Simulation summary

NbNiO₄ (space group P2/c), (0 0 1) surface plane, slab thickness = 9.9 Å by DFT-r2SCAN → surface energy γ 1.19 J m-2